Computed values

According to r2SCAN+rVV10, non-polar orthorhombic (Pbcn) Hf0.5Zr0.5O2 with Ge on 37.5% of the cation sites (stress-free, one quasi-random Ge12Hf10Zr10O64 cell) has an effective coordination number of Ge of 5.4, a mean bond length of Ge of 1.896 Å, an effective coordination number of Hf of 5.9, a mean bond length of Hf of 2.082 Å, an effective coordination number of Zr of 6.0 and a mean bond length of Zr of 2.109 Å.
According to r2SCAN+rVV10, polar orthorhombic (Pca21) Hf0.5Zr0.5O2 with Ge on 3.12% of the cation sites (stress-free, one quasi-random Zr16Hf15GeO64 cell) has an effective coordination number of Ge of 5.7, a mean bond length of Ge of 1.931 Å, an effective coordination number of Hf of 6.7, a mean bond length of Hf of 2.129 Å, an effective coordination number of Zr of 6.7 and a mean bond length of Zr of 2.141 Å.
At the r2SCAN+rVV10 level, the antipolar Pbca phase of ZrO2 with 6.25% Ge substitution on the cation sublattice (clamped to the polar phase's (001) plane at 0% biaxial strain, in its own lowest orientation, one quasi-random Zr30Ge2O64 cell) shows an effective coordination number of Ge of 5.8, a mean bond length of Ge of 1.950 Å, an effective coordination number of Zr of 6.8, a mean bond length of Zr of 2.149 Å, an effective coordination number of O of 3.3 and a mean bond length of O of 2.131 Å.
At the r2SCAN+rVV10 level, germanium-doped Hf0.25Zr0.75O2, monoclinic P21/c polymorph, 6.25% cation-site doping (stress-free, one quasi-random Zr23Hf7Ge2O64 cell) shows an effective coordination number of Ge of 5.6, a mean bond length of Ge of 1.922 Å, an effective coordination number of Zr of 6.5, a mean bond length of Zr of 2.130 Å, an effective coordination number of Hf of 6.6 and a mean bond length of Hf of 2.124 Å.
According to r2SCAN+rVV10, tetragonal (P42/nmc) Hf0.5Zr0.5O2 doped with Ge on 3.12% of the cation sites, plus uncompensated vacancies on 3.12% of the O sites (stress-free, one quasi-random Zr16Hf15GeO62 cell) has an effective coordination number of Ge of 2.4, a mean bond length of Ge of 2.085 Å, an effective coordination number of Hf of 6.4, a mean bond length of Hf of 2.126 Å, an effective coordination number of Zr of 6.5 and a mean bond length of Zr of 2.148 Å.
According to r2SCAN+rVV10, germanium-doped Hf0.5Zr0.5O2, monoclinic P21/c polymorph, 18.8% cation-site doping (stress-free, one quasi-random Hf13Zr13Ge6O64 cell) (remark: the monoclinic phase is strongly distorted) has an effective coordination number of Ge of 4.9, a mean bond length of Ge of 1.867 Å, an effective coordination number of Hf of 6.3, a mean bond length of Hf of 2.107 Å, an effective coordination number of Zr of 6.2 and a mean bond length of Zr of 2.118 Å.
According to r2SCAN+rVV10, a (100) superlattice of rutile TiO2 and GeO2 (2 and 2 cation planes in turn, stress-free, space group Pmn21) (remark: not checked against measurements) has an effective coordination number of Ge of 6, a largest displacement of Ge from its ideal site of 0.05 Å and a largest displacement of O from its ideal site of 0.07 Å.
According to r2SCAN+rVV10, tetragonal (P42/nmc) Hf0.5Zr0.5O2 with Y on 12.5% of the cation sites, Ge on 6.25% of the cation sites and compensating vacancies on 3.12% of the O sites (stress-free, one quasi-random Hf13Zr13Y4Ge2O62 cell) has an effective coordination number of Ge of 4.0, a mean bond length of Ge of 1.789 Å, an effective coordination number of O of 3.2 and a mean bond length of O of 2.114 Å.
According to r2SCAN+rVV10, monoclinic (P21/c) ZrO2 with Ge on 6.25% of the cation sites and uncompensated vacancies on 3.12% of the O sites (stress-free, one quasi-random Zr30Ge2O62 cell) has an effective coordination number of Ge of 3.0, a mean bond length of Ge of 1.963 Å, an effective coordination number of Zr of 6.6, a mean bond length of Zr of 2.136 Å, an effective coordination number of O of 3.3 and a mean bond length of O of 2.131 Å.
At the r2SCAN+rVV10 level, Hf0.5Zr0.5O2:Ge (Pca2₁, Ge on 6.25% of cation sites) (clamped to the polar phase's (001) plane at +2% biaxial strain, in its own lowest orientation, one quasi-random Hf15Zr15Ge2O64 cell) shows an effective coordination number of Ge of 5.6, a mean bond length of Ge of 1.920 Å, an effective coordination number of Hf of 6.2, a mean bond length of Hf of 2.116 Å, an effective coordination number of Zr of 6.4 and a mean bond length of Zr of 2.140 Å.
According to r2SCAN+rVV10, germanium-doped HfO2, monoclinic P21/c polymorph, 25% cation-site doping (stress-free, one quasi-random Hf24Ge8O64 cell) (remark: the monoclinic phase is strongly distorted) has an effective coordination number of Ge of 5.5, a mean bond length of Ge of 1.908 Å, an effective coordination number of Hf of 6.1, a mean bond length of Hf of 2.094 Å, an effective coordination number of O of 2.9 and a mean bond length of O of 2.035 Å.
At the r2SCAN+rVV10 level, monoclinic (P21/c) ZrO2 with Ge on 6.25% of the cation sites (stress-free, one quasi-random Zr30Ge2O64 cell) shows an effective coordination number of Ge of 5.5, a mean bond length of Ge of 1.920 Å, an effective coordination number of Zr of 6.5, a mean bond length of Zr of 2.132 Å, an effective coordination number of O of 3.3 and a mean bond length of O of 2.116 Å.
At the r2SCAN+rVV10 level, germanium-doped Hf0.5Zr0.5O2, monoclinic P21/c polymorph, 25% cation-site doping (stress-free, one quasi-random Hf12Zr12Ge8O64 cell) (remark: the monoclinic phase is strongly distorted) shows an effective coordination number of Ge of 5.4, a mean bond length of Ge of 1.899 Å, an effective coordination number of Hf of 6.1, a mean bond length of Hf of 2.096 Å, an effective coordination number of Zr of 6.0 and a mean bond length of Zr of 2.105 Å.
At the r2SCAN+rVV10 level, antipolar Pbca Hf0.5Zr0.5O2 co-doped with 12.5% Gd and 6.25% Ge on the cation sublattice and charge-compensated by 3.12% vacancies on the O sublattice (stress-free, one quasi-random Hf13Zr13Gd4Ge2O62 cell) shows an effective coordination number of Ge of 4.9, a mean bond length of Ge of 1.859 Å, an effective coordination number of O of 3.1 and a mean bond length of O of 2.110 Å.